DFT results

Lu2CoGe2 in No. 12 by PBEsol, Reuss's bound at 300 K => Reuss bulk modulus at 300 K by PBEsol 105.7 GPa